We ran LAK on Ca3In3S3ICl2 (space group No. 8) (remark: doubtful) and found that its electron effective mass is 1.02 m₀.